Relaxed structures from a DFT study of Ag on Ge's site in Ge (Fd-3m); at the measured lattice

They can include metastable forms, forms that only their symmetry keeps from distorting, and reference structures, such as a clean host or a free molecule. Many lattices were held, and may come from another functional. Learned potentials proposed many of the starting structures, and made any amorphous part.

A supercell with the defect (1 Ag and 215 Ge atoms, charge -2, net moment 1 μB), relaxed in HSE06:
216
Lattice="-16.9712 0.0001 0 -0.0001 16.9732 0 0 0 -16.9735" pbc="T T T"
Ge -16.275 0.72 -16.27
Ge -10.61 0.703 -16.265
Ge -4.952 0.706 -16.269
Ge -13.432 3.544 -16.265
Ge -7.78 3.542 -16.263
Ge -2.11 3.526 -16.27
Ge -4.906 6.319 -16.265
Ge -16.256 6.368 -16.265
Ge -10.601 6.396 -16.252
Ge -13.406 9.201 -16.253
Ge -2.125 9.191 -16.265
Ge -16.258 12.022 -16.263
Ge -4.958 12.016 -16.273
Ge -7.786 14.841 -16.274
Ge -13.482 14.896 -16.265
Ge -2.122 14.851 -16.269
Ge -7.71 9.198 -16.2
Ge -10.605 12.083 -16.206
Ge -12.017 2.128 -14.851
Ge -6.365 2.123 -14.852
Ge -9.191 4.962 -14.851
Ge -6.316 7.733 -14.889
Ge -0.701 7.783 -14.851
Ge -14.839 10.611 -14.852
Ag -9.202 10.6 -14.88
Ge -3.544 10.607 -14.853
Ge -6.353 13.447 -14.852
Ge -0.705 13.437 -14.853
Ge -12.067 13.483 -14.894
Ge -9.194 16.258 -14.854
Ge -3.527 16.275 -14.854
Ge -0.708 2.121 -14.849
Ge -14.859 4.941 -14.847
Ge -3.507 4.925 -14.849
Ge -12.023 7.779 -14.798
Ge -14.875 16.295 -14.849
Ge -7.757 12.032 -13.47
Ge -13.438 0.714 -13.434
Ge -7.784 0.703 -13.439
Ge -2.117 0.712 -13.438
Ge -16.269 3.53 -13.436
Ge -10.606 3.545 -13.436
Ge -4.951 3.535 -13.433
Ge -13.451 6.35 -13.441
Ge -7.778 6.382 -13.437
Ge -2.115 6.362 -13.434
Ge -16.256 9.195 -13.436
Ge -10.595 9.206 -13.443
Ge -4.953 9.18 -13.44
Ge -13.419 12.023 -13.438
Ge -2.125 12.017 -13.439
Ge -10.62 14.843 -13.445
Ge -16.265 14.851 -13.433
Ge -4.939 14.862 -13.446
Ge -14.849 2.126 -12.018
Ge -9.192 2.127 -12.023
Ge -3.539 2.117 -12.023
Ge -0.702 4.949 -12.017
Ge -12.023 4.957 -12.018
Ge -6.37 4.955 -12.027
Ge -14.844 7.778 -12.018
Ge -9.244 7.771 -12.026
Ge -3.529 7.784 -12.024
Ge -12.03 10.557 -12.026
Ge -6.373 10.613 -12.042
Ge -0.701 10.609 -12.023
Ge -14.846 13.432 -12.027
Ge -9.185 13.421 -12.049
Ge -3.542 13.435 -12.027
Ge -12.015 16.268 -12.027
Ge -6.366 16.259 -12.028
Ge -0.712 16.263 -12.023
Ge -16.265 0.702 -10.609
Ge -10.611 0.713 -10.605
Ge -4.955 0.701 -10.609
Ge -13.433 3.538 -10.605
Ge -7.777 3.537 -10.602
Ge -2.126 3.534 -10.609
Ge -10.596 6.346 -10.591
Ge -16.262 6.367 -10.605
Ge -4.954 6.367 -10.611
Ge -13.454 9.204 -10.591
Ge -7.794 9.184 -10.633
Ge -2.116 9.191 -10.604
Ge -16.263 12.024 -10.603
Ge -10.616 12.007 -10.634
Ge -4.95 12.012 -10.609
Ge -13.433 14.847 -10.613
Ge -7.789 14.849 -10.611
Ge -2.128 14.846 -10.609
Ge -12.022 2.127 -9.188
Ge -6.366 2.116 -9.195
Ge -0.707 2.122 -9.196
Ge -9.194 4.939 -9.18
Ge -14.844 4.955 -9.192
Ge -3.539 4.953 -9.197
Ge -12.021 7.779 -9.203
Ge -6.371 7.785 -9.203
Ge -0.702 7.779 -9.188
Ge -14.861 10.607 -9.181
Ge -9.192 10.609 -9.207
Ge -3.53 10.605 -9.19
Ge -12.015 13.43 -9.204
Ge -6.369 13.432 -9.202
Ge -0.712 13.435 -9.195
Ge -14.847 16.262 -9.198
Ge -9.196 16.27 -9.193
Ge -3.541 16.261 -9.197
Ge -13.437 0.705 -7.779
Ge -7.78 0.703 -7.774
Ge -2.125 0.704 -7.782
Ge -16.262 3.538 -7.78
Ge -10.607 3.534 -7.77
Ge -4.953 3.533 -7.781
Ge -13.43 6.37 -7.777
Ge -7.781 6.367 -7.781
Ge -2.124 6.363 -7.778
Ge -16.266 9.194 -7.77
Ge -10.606 9.195 -7.788
Ge -4.956 9.19 -7.78
Ge -13.433 12.021 -7.782
Ge -7.784 12.017 -7.782
Ge -2.124 12.022 -7.773
Ge -16.266 14.849 -7.782
Ge -10.61 14.845 -7.781
Ge -4.955 14.847 -7.783
Ge -14.846 2.126 -6.364
Ge -9.197 2.121 -6.368
Ge -3.537 2.12 -6.366
Ge -12.019 4.958 -6.361
Ge -6.363 4.955 -6.369
Ge -0.703 4.954 -6.363
Ge -14.843 7.781 -6.361
Ge -9.19 7.787 -6.365
Ge -3.537 7.78 -6.365
Ge -12.014 10.611 -6.365
Ge -6.368 10.608 -6.363
Ge -0.708 10.604 -6.367
Ge -14.845 13.439 -6.37
Ge -9.193 13.434 -6.363
Ge -3.544 13.435 -6.366
Ge -12.021 16.265 -6.367
Ge -6.367 16.258 -6.366
Ge -0.709 16.265 -6.366
Ge -10.609 0.715 -4.956
Ge -4.952 0.7 -4.953
Ge -7.777 3.531 -4.957
Ge -2.115 9.193 -4.956
Ge -16.269 12.024 -4.958
Ge -2.129 14.85 -4.953
Ge -16.264 0.708 -4.949
Ge -13.434 3.543 -4.947
Ge -2.122 3.536 -4.949
Ge -16.258 6.367 -4.947
Ge -10.604 6.371 -4.942
Ge -4.953 6.366 -4.948
Ge -13.429 9.197 -4.942
Ge -7.78 9.195 -4.941
Ge -10.607 12.022 -4.941
Ge -4.955 12.021 -4.944
Ge -13.435 14.849 -4.95
Ge -7.78 14.847 -4.943
Ge -3.521 10.605 -3.55
Ge -9.197 16.282 -3.551
Ge -12.019 2.13 -3.536
Ge -6.363 2.118 -3.543
Ge -0.705 2.125 -3.533
Ge -9.185 4.949 -3.54
Ge -14.844 4.956 -3.534
Ge -3.533 4.954 -3.535
Ge -12.001 7.8 -3.51
Ge -6.36 7.779 -3.529
Ge -0.699 7.782 -3.536
Ge -14.853 10.614 -3.541
Ge -9.192 10.609 -3.522
Ge -12.023 13.442 -3.53
Ge -6.378 13.424 -3.518
Ge -0.71 13.439 -3.543
Ge -14.846 16.27 -3.536
Ge -3.541 16.261 -3.536
Ge -13.434 0.716 -2.122
Ge -7.78 0.707 -2.125
Ge -2.127 0.703 -2.124
Ge -16.259 3.542 -2.12
Ge -10.606 3.543 -2.117
Ge -4.951 3.53 -2.127
Ge -13.429 6.372 -2.115
Ge -7.785 6.365 -2.116
Ge -2.113 6.367 -2.122
Ge -16.257 9.194 -2.117
Ge -10.592 9.213 -2.067
Ge -4.929 9.2 -2.14
Ge -13.439 12.016 -2.119
Ge -7.789 12.015 -2.081
Ge -2.121 12.022 -2.125
Ge -4.956 14.846 -2.118
Ge -16.27 14.852 -2.127
Ge -10.601 14.873 -2.141
Ge -14.846 2.129 -0.707
Ge -9.191 2.125 -0.706
Ge -3.535 2.122 -0.71
Ge -6.357 4.95 -0.711
Ge -12.007 4.968 -0.696
Ge -0.701 4.955 -0.707
Ge -14.833 7.793 -0.697
Ge -9.134 7.809 -0.666
Ge -3.534 7.775 -0.713
Ge -6.351 10.562 -0.709
Ge -0.704 10.611 -0.706
Ge -11.999 10.669 -0.67
Ge -14.851 13.444 -0.712
Ge -3.536 13.43 -0.704
Ge -9.244 13.451 -0.709
Ge -12.026 16.268 -0.713
Ge -6.371 16.264 -0.704
Ge -0.708 16.269 -0.711
